Calculated properties

A Hf atom (bonded to 6 O at 1.94 to 2.58 Å; 2.3 Å from the defect's centre; 1.0 Å into the monoclinic HfO2 from the interface) at an O vacancy (charge 0; 2.6 Å into the monoclinic HfO2 from the interface) in a stack of m-HfO₂(001) on a-SiO₂ was studied in r2SCAN ΔSCF on HSE06 geometries (remark: atoms' shifts narrowly missed their lab check; one small model of the interface; the frozen core made Hf's shifts 21% too large in test molecules), where its core-level Hf 4f binding-energy shift (relative to the same atom without the defect) equals -0.45 eV.